First-principles data

Within r²SCAN with semicore states, an In atom (bonded to 6 O at 2.06 to 2.46 Å) in low-density non-crystalline InGaZnO4 (mass density 5.53 g/cm³) (defect-free, quenched sample 2) (remark: such values missed their lab check, which had only other elements; a learned potential made the glass; the sign means little, as η is near 1) is found to have a ¹¹⁵In C_Q of 247 MHz.